formula	space group	theory	result
orthorhombic AgPtScO₄	Imma	DFT (r2SCAN)	elastic modulus c11 233 GPa; elastic modulus c12 108 GPa; elastic modulus c13 116 GPa; elastic modulus c22 228 GPa; elastic modulus c23 122 GPa; elastic modulus c33 158 GPa
monoclinic PtIrS₄	C2/m	r2SCAN+rVV10	elastic modulus c44 70.3 GPa; elastic modulus c55 56.5 GPa; elastic modulus c66 31.9 GPa; elastic modulus c15 -31.2 GPa; elastic modulus c25 -19.2 GPa; elastic modulus c35 -45.1 GPa